Computed values

formula & system & functional & remark & Zr 3d5/2 CLS relative to the substrate component [eV] \\
\hline
clean monoclinic ZrO2(-111) surface & surface Zr atom (bonded to 6 O, and to O of the adsorbate; 1.3 Å below the adsorbate-free surface's top heavy atom) beside intact adsorbed H2O2, θ = 0.75 nm⁻² & PBEsol ΔSCF on r2SCAN+rVV10 geometries & its lab check passed, but had no case like this; at best metastable, as a reacted form is lower; less sure for a transition metal in a compound & -0.02 \\